rev-vdW-DF2 gives the band of the Si-O stretch of OH bonded to Si (mixed with the bend of OH bonded to Si; motion of the slab's own bonds; 5 modes per cell) at the reacting site before the step O-SiMe3* + AlMe3 → O-AlMe2* + SiMe4 (earlier: SiMe3(NMe2) binds at O-H and loses NMe2 as HNMe2) on α-cristobalite SiO2(101) with 4.9 single silanols per nm² (1.6 nm² cell) an average bond length for the stretching mode of 1.644 angstrom.